| Compound | Symmetry | Functional | Result |
|---|---|---|---|
| monoclinic Y6CN2S2 | C2/m | r²SCAN | energy of formation -1.62 eV/atom |
| triclinic C19H13BrOS | P-1 | r²SCAN+rVV10 shifted to the HSE06 gap | refractive index at 589 nm (at 47° from c) 1.66; refractive index at 589 nm (at 43° from c) 2.05; refractive index at 589 nm (at 38° from b) 2.49 |
| Ca2LaIn | P4/mmm | r²SCAN | calculated band gap 0.00 eV |
| orthorhombic Pd4Se | Fdd2 | r²SCAN | volume 16.0 Å³/atom |
| tetragonal Ir4Zn2GaGe | P4/mmm | r²SCAN | electrons per atom (filled shells, Ir 5d) 8.3; band centre from the Fermi level (filled shells, Ir 5d) -3.31 eV; electrons per atom (filled shells, Zn 3d) 10; band centre from the Fermi level (filled shells, Zn 3d) -7.70 eV; electrons per atom (filled shells, Ga 4s) 1.2; band centre from the Fermi level (filled shells, Ga 4s) -8.47 eV |
| monoclinic TiWO4 | P2/m | r²SCAN+U | hole mass (at 15° from a) 1.3 m_e; hole mass (at 15° from the normal to the ab plane) 2.3 m_e; hole mass (along b) 2.9 m_e |
| Ba2AgInTe5 | Cmc21 | r²SCAN+rVV10 | mean electron mass 0.54 m_e |
| hexagonal Hf5Si3 | P6_3/mcm | r²SCAN | elastic constant (C11) 293 GPa; elastic constant (C12) 110 GPa; elastic constant (C13) 60.6 GPa; elastic constant (C33) 284 GPa; elastic constant (C44) 87.6 GPa |
| AgZn2WO6 | P1 | HSE06 | sizes of the largest moments within atomic spheres (Ag) 0.49 μB; sizes of the largest moments within atomic spheres (O) 0.15 μB |
| triclinic C20H24BrNO3 | P1 | r²SCAN+rVV10 | quadrupole coupling size (Br) 545 MHz; highest NQR line (Br) 273 MHz |
| CeNpN3 | Pnma | r²SCAN | site moments (Ce) 0.75 μB; site moments (Np) 1.20 μB |
| orthorhombic Sc6CoRh5 | Cmmm | r²SCAN | elastic constant (C11) 225 GPa; elastic constant (C12) 104 GPa; elastic constant (C13) 93.7 GPa; elastic constant (C22) 224 GPa; elastic constant (C23) 93.8 GPa; elastic constant (C33) 236 GPa |